Simulation summary

[LDA] Rb4Na2BiAs (rubidium sodium bismuth arsenide) (C2/m, no. 12) (remark: doubtful: it includes the strain energy of another functional's geometry): excess enthalpy over a mechanical mixture of P63/mmc Rb2NaBi and P63/mmc Rb2NaAs = 8.595 meV atom⁻¹
[HSEsol] Rb8Na4BiAs3 (Imm2) (remark: doubtful: it includes the strain energy of another functional's geometry): excess enthalpy over a mechanical mixture of P63/mmc Rb2NaBi and P63/mmc Rb2NaAs = 8.640 meV atom⁻¹
[HSEsol] Rb8Na4Bi3As (rubidium sodium bismuth arsenide) (Imm2, no. 44) (remark: doubtful: it includes the strain energy of another functional's geometry): excess enthalpy over a mechanical mixture of P63/mmc Rb2NaBi and P63/mmc Rb2NaAs = 7.892 meV atom⁻¹